DFT results

With PBEsol, we obtain for Ag2Li2MoO4 (C2/m, #12) a density of 5.976 g cm⁻³, a ⟨dNN⟩ of 2.005 angstrom, a cell parameter a of 12.09 angstrom, a unit-cell edge length b of 2.883 angstrom, a c-axis lattice parameter of 8.518 angstrom and a lattice angle β of the conventional cell of 133.2 degrees.

With r2SCAN, we obtain for Sc2ZrNiCu2Ga3 (Cm) a density of 6.691 g cm⁻³, a ⟨dNN⟩ of 2.584 angstrom, a cell parameter a of 13.76 angstrom, a unit-cell edge length b of 6.967 angstrom, a c-axis lattice parameter of 6.873 angstrom and a lattice angle β of the conventional cell of 119.8 degrees.